formula; symmetry; case; experimental value; theory; result
Al2O3; P63/mmc; at 8 GPa; Al2O3 (α (sapphire), R-3c) at ambient pressure: band gap = 8.8 eV; hybrid DFT (HSE06); theoretical Eg (direct) 6.505 eV
Hf3N4 (hafnium nitride); C2/m; -2.25% (001) biaxial strain; -; DFT (r2SCAN); "strain energy 18.12 meV per atom; average in-plane stress (σxx + σyy)/2 (tensile > 0) -10.10 GPa"